Computed values

Q: What does PBEsol give for a Cu substitutional on Ni in L10 FeNi in P4/mmm (12.5% Cu doping)?
A: The lattice constant a is 2.467 Å, the lattice constant c is 3.559 Å, the mean distance from the doped site to its 12 nearest neighbours is 2.494 Å and the change in volume per atom is 0.683 %.

Q: What does r2SCAN give for SnTiSr2O6 in P4/mmm (remark: doubtful)?
A: The hole mass (harmonic mean over directions) is 1.138 m_e.

Task: estimate the PBEsol result for a (10-10) film of TaN (about 8 Å thick, with V for the outermost Ta).
Answer: net moment 0.26 μB/atom

Q: What does PBE give for CrCuAsBr(11-20) in R3m (5.6-Å-thick slab)?
A: The surface energy is 0.28 J/m2.

Q: What does PBEsol give for a neutral Rb vacancy in B1 rubidium fluoride (32-atom host supercell)?
A: The mean outward shift of the defect site's first shell of neighbours is 0.181 Å and the largest shift of a host atom is 0.203 Å.

Q: What does PW91 give for a neutral Si-on-Ge antisite defect in ordered Si0.5Ge0.5 in Pmma (32-atom host supercell)?
A: The calculated widest gap near the Fermi level is 0.393 eV and the calculated gap between filled and empty levels is 0.393 eV.
Experimentally, Si0.5Ge0.5 (alloy, amorphous) has an optical gap of 1.45 eV (film, hydrogenated a-Si,Ge:H, about 50 at.% Ge, glow discharge, Tauc plot).

Q: What does PBEsol give for ordered CuBr0.5Cl0.5 in P-4m2?
A: The elastic Debye temperature is 190.3 K.

Task: estimate the PBEsol result for a neutral N vacancy (site 3 of 4) in Ge2SiN4 in Cc (28-atom host supercell).
Answer: mean outward shift of the defect site's first shell of neighbours -0.085 Å and largest shift of a host atom 0.252 Å

Task: estimate the PBE result for YSc in P-6m2.
Answer: density of states within about 0.2 eV of the Fermi level 1.894 states/eV per atom and mean Fermi velocity 2.619 10⁵ m/s

Q: What does LDA give for a neutral Si vacancy in ordered Hf0.5Zr0.5SiO4 in C2/m (36-atom host supercell)?
A: The net spin moment of the cell is 2.001 μB and the largest spin moment on one atom is 0.552 μB.

Task: estimate the PBE result for RuTiO4(010) in Cmmm (10.0-Å-thick slab).
Answer: net moment 0.25 μB/atom

Task: estimate the r2SCAN result for a neutral O vacancy in rutile germania in P42/mnm (24-atom host supercell).
Answer: calculated widest gap near the Fermi level 1.432 eV and calculated gap between filled and empty levels 1.432 eV
As measured, undoped GeO2 (rutile, P42/mnm) has a band gap of 4.6 eV.

Task: estimate the PBE+D3 result for chalcopyrite ZGP(110) in I-42d (7.8-Å-thick slab).
Answer: electron affinity 4.58 eV
Experimentally, ZnGeP2 (I-42d) has an electron affinity of 3.5 eV.

Task: estimate the PBEsol result for an Ag substitutional on Au in AuPd in R-3m (+0.8% (0001) biaxial strain ({111} of the parent cubic lattice), 1 out of 16 replaced).
Answer: lattice constant a 2.840 Å, lattice constant c 13.60 Å, mean distance from the doped site to its 12 nearest neighbours 2.814 Å and change in volume per atom -0.039 %

Task: estimate the r2SCAN result for the (110) surface of LiNi2Sn in Fm-3m (4.2 Å film) (remark: doubtful).
Answer: density of states within about 0.2 eV of the Fermi level 0.392 states/eV per atom

Q: What does PBEsol give for an ultrathin sheet of tungsten disulphide?
A: The electron affinity is 3.80 eV.